Simulation summary

- Zr5Ta (No. 189): PBEsol softest optical mode frequency at q = 0 (negative if unstable) 29.13 cm^-1
- Au2Cu2SnSb (No. 107), +1% (001) biaxial strain: MACE-MPA-0 (machine-learned potential) volume 19 A^3/atom
- CSi7 (Cm): r2SCAN volume 17 A^3/atom
- Cs3AgBr4 (No. 221): PBEsol volume 41 A^3/atom
- Ta2Mo3VC3 (P3m1): HSE06 computed E_gap 0.0 eV
- ZnGa2SeSTe2 (P1), -1% biaxial strain in the (100) plane: HSE06 computed E_gap 2.2 eV
- CaRh4P3 (P4/mmm): PET-MAD-S 1.6 (machine-learned potential) softest optical mode frequency at q = 0 (negative if unstable) 91.31 cm^-1
- SnPb3S3Se (No. 47): HSE06 volume 27 A^3/atom
- Ta2Mo2CN3 (No. 25): MACE-MPA-0 (machine-learned potential) formation energy -0.6 eV/atom
- GeAs2STe3 (No. 160), keeping the GeSb2STe3 lattice: r2SCAN+rVV10 density of states within about 0.2 eV of the Fermi energy 0.042 states/eV per atom
- Nb4TaMo (No. 164): SG4 volume 17 A^3/atom
- Nb2O5 (No. 12), uniaxial [100] strain of +0.8%: HSE06 computed E_gap 4.0 eV [observed: unstrained Nb2O5 (amorphous): band gap 3.4 eV]
- Sc2HfIr2 (No. 164), uniaxially strained by +2.25% along [11-20], zero transverse strain: r2SCAN computed E_gap 0.0 eV
- Ga2BAs3 (No. 119), +1.5% (001) biaxial strain: HSE06 computed E_gap 1.3 eV
- Ba3NiO4 (No. 139): r2SCAN volume 17 A^3/atom
- ScZr3N (No. 221): SOGGA11 formation energy -0.7 eV/atom